Ru12Er2Sr3O36 (#166) was studied in DFT-r2SCAN (remark: 4f moments left out), where its largest atom-resolved magnetic moment equals 1.34 μB, its magnetisation μ_0M equals 0.00 T and its ferromagnetic stabilization energy relative to the lowest competing magnetic order equals -193 meV per magnetic atom.
Within r2SCAN+rVV10, BiIn2Sb (#10) is found to have a net magnetic moment μ of 0.00 Bohr magnetons per atom.
Cr3Ca5O13(10-12) surface (#176) was studied in DFT-r2SCAN, where its surface formation energy equals 0.63 J/m^2.
lanthanum niobate (#14) was studied in r2SCANh, where its ΔH_f equals -3.36 eV atom⁻¹.
YSr4CsAs4 (#31) was studied in DFT-r2SCAN, where its V/N equals 37.1 Å³/atom.
Within DFT-r2SCAN, Fe3Mn2 (#67) (remark: the magnetic order is undecided) is found to have a net magnetic moment μ of 0.00 Bohr magnetons per atom.
ScMgN (#156) was studied in DFT-r2SCAN (remark: the magnetic order is undecided), where its net magnetic moment μ equals 0.00 Bohr magnetons per atom.
Within DFT-r2SCAN, Pd11Ni2Sb2 (#12) is found to have a ΔH_f of -0.22 eV atom⁻¹.